At the PBE0-D3(BJ)//ωB97X-D3(BJ) level, the gas-phase reaction Ru(C2H5)Cp(CO)2 + Si(O)(OSiH3)3 → Ru(C2H4)Cp(CO)2 + Si(OH)(OSiH3)3 (second reactant: a molecular model of a non-bridging oxygen, which is an Si-O radical; surface modeled: silica) (remark: not checked against measurements) shows a reaction enthalpy at 298 K of -126.4 kJ/mol.